{"formula": "clean (0001) surface of ruthenium", "case": "reaction MoCl5 → MoCl4* + Cl* at a full inhibitor layer of 3-hexyne (bound by hexyne → C6H9* + ½ H2; 3.2 per nm²), lateral cell area: 1.57 nm²", "xc": "r²SCAN+rVV10", "remark": "not checked against measurements; an unconfirmed saddle; the adsorbed precursor is ionized, so this holds only at about one per cell", "ΔE‡ (from the adsorbed state) [eV]": 0.52}
{"formula": "amorphous Al2O3 with 7.2×10¹⁴ OH/cm²", "case": "reaction O-H* + AlMe3 → O-AlMe2* + CH4 (AlMe3 = trimethylaluminium), lateral cell area: 1.11 nm²", "xc": "HSE06-D3(BJ)//r²SCAN+rVV10", "remark": "r2SCAN+rVV10 missed its lab check on barriers; a lower path may exist; includes a surface proton's move; one patch of a glass that a learned potential made; the slab has a lower form", "ΔE‡ (from the adsorbed state) [eV]": 0.49}
{"formula": "Si(100)-(2×1), with one OH and one H on each dimer, and every OH on the same side of the row", "case": "reaction O-H* + GaMe3 → O-GaMe2* + CH4 (first ligand exchange), 1.18 nm² cell", "xc": "ωB97M-V//r²SCAN+rVV10", "remark": "r2SCAN+rVV10 missed its lab check on barriers", "transition-state energy relative to the adsorbed state [eV]": 1.09, "apparent activation energy (TS relative to the separated reactants) [eV]": 0.15, "ΔE‡_rev (adsorbed products) [eV]": 1.68}
{"formula": "β-Si3N4(0001) slab capped with 6.0 NH2/nm² and 6.0 NH/nm²", "case": "etch step (*N)2(*NH)Si(CF3) + HCl(g) → (*N)2(*NH)SiCl + CHF3(g) (HCl replacing CF3), periodic slab with a lateral area of 1.50 nm²", "xc": "HSE06-D3(BJ)//r²SCAN+rVV10 with a ωB97M-V cluster correction", "remark": "r2SCAN+rVV10 missed its lab check on barriers", "intrinsic activation barrier (referenced to the adsorbed reactants) [eV]": 2.45, "E(TS) − E(separated reactants) [eV]": 2.24, "ΔE‡_rev (adsorbed products → TS) [eV]": 3.86}
{"formula": "amorphous SiO2 with a surface F coverage of 4.1 nm⁻²", "case": "etch step (*O)2SiF2 + HF(g) + HF(g) → (*O)SiF3 + *OH + HF(g) (HF breaking the Si-O back bond, with a second HF as the proton's relay), at the silicon atom that originally has 1.56 and 1.58 Å Si-F bonds and 1.60 and 1.61 Å Si-O bonds, losing the 1.61 Å bond, 1.45 nm² per cell", "xc": "HSE06-D3(BJ)//r²SCAN+rVV10 with a ωB97M-V cluster correction", "remark": "r2SCAN+rVV10 missed its lab check on barriers; a lower adsorbed state, with the proton already passed, may exist; one patch of a glass that a learned potential made; one site of one small amorphous model; the surface is metastable, as it has a lower form", "intrinsic activation barrier (referenced to the adsorbed reactants) [eV]": 0.80, "overall activation energy (maximum energy rise from any state to any later state, desorption included) [eV]": 0.80}
{"formula": "otherwise H-covered Si0.5Ge0.5(001)-2×1", "case": "reaction SiH2Cl2(g) → SiH2Cl* + Cl* (dissociative adsorption) at the two atoms of one dimer (bare Si and bare Si), 2.46 nm² cell", "xc": "rev-vdW-DF2//r²SCAN+rVV10", "remark": "r2SCAN+rVV10 missed its lab check on barriers; one random arrangement of the alloy", "transition-state energy relative to the adsorbed state [eV]": 0.14, "apparent activation energy (TS relative to the separated reactants) [eV]": -0.25, "reverse activation energy [eV]": 1.90, "overall energy barrier (largest rise from any state to a later one) [eV]": 0.14}
{"formula": "amorphous Si2N2O with 1.7 NH2, 3.4 OH and 3.4 NH per nm²", "case": "reaction MoF6 → MoF5* + F* (opening one of the surface's Si-N bonds), 1.18 nm² cell", "xc": "HSE06-D3(BJ)//r²SCAN+rVV10", "remark": "r2SCAN+rVV10 missed its lab check on barriers; a higher saddle may lie on the way; includes a surface proton's move; its edge-sharing tetrahedra may be unusually reactive; one patch of a glass that a learned potential made; the slab has a lower form", "ΔE‡ (from the adsorbed state) [eV]": 1.68}
{"formula": "(111) surface of germanium with every outermost atom terminated by a single hydrogen atom", "case": "etch step (*Ge)3Ge(OH) + HF(g) → (*Ge)2GeF(OH) + *GeH (HF breaking the Ge-Ge back bond), periodic slab with a lateral area of 1.25 nm²", "xc": "HSE06-D3(BJ)//r²SCAN+rVV10 with a ωB97M-V cluster correction", "remark": "r2SCAN+rVV10 missed its lab check on barriers", "intrinsic activation barrier (referenced to the adsorbed reactants) [eV]": 2.38, "reverse activation energy [eV]": 1.52}
{"formula": "bare TiN(100)", "case": "reaction MoCl5 → MoCl4* + Cl* (dissociative adsorption), 1.16 nm² cell", "xc": "RPBE//r²SCAN+rVV10", "remark": "r2SCAN+rVV10 missed its lab check on barriers; its electronic state is in doubt", "transition-state energy relative to the adsorbed state [eV]": 0.89, "apparent activation energy (TS relative to the separated reactants) [eV]": -2.97, "reverse activation energy [eV]": 1.00}
{"formula": "bare GaP (001) slab with a mixed-dimer 2×4 reconstruction", "case": "reaction SiH4(g) → SiH3* + H* (dissociative adsorption; SiH3 goes to the P atom and H to the Ga atom) at the two atoms of one dimer (bare Ga and bare P), 2.36 nm² slab cell", "xc": "RPBE//r²SCAN+rVV10", "remark": "r2SCAN+rVV10 missed its lab check on barriers", "transition-state energy relative to the adsorbed state [eV]": 0.71, "apparent activation energy (TS relative to the separated reactants) [eV]": 0.76, "reverse activation energy [eV]": 1.18, "overall energy barrier (largest rise from any state to a later one) [eV]": 0.76}
{"formula": "AlAs (110) surface, otherwise clean", "case": "reaction PH3(g) + CH3* → PH2* + CH4(g) (exchange with a surface group; the molecule's H atom bonds to the surface group's C atom, and the rest of the molecule stays on the surface) at a surface Al atom, with an H-terminated As neighbour, 1.36 nm² supercell", "xc": "r²SCAN+rVV10", "remark": "not checked against measurements", "transition-state energy relative to the adsorbed state [eV]": 1.07, "apparent activation energy (TS relative to the separated reactants) [eV]": -0.05, "ΔE‡_rev (adsorbed products) [eV]": 0.82}
{"formula": "amorphous MoO3 with 4.1 OH/nm² (model of the native oxide on Mo)", "case": "reaction O-H* + Ru(dmbd)(CO)3 → O-Ru(CO)3(dmbd·H)* (Ru(dmbd)(CO)3 = tricarbonyl(2,3-dimethylbutadiene)ruthenium), lateral cell area: 1.46 nm²", "xc": "optB88-vdW//r²SCAN+rVV10", "remark": "r2SCAN+rVV10 missed its lab check on barriers; a lower path may exist; a structure isn't fully relaxed; an electron probably moves on adsorption; one patch of a glass that a learned potential made; the path was followed in a higher electronic state", "ΔE‡ (from the adsorbed state) [eV]": 0.85}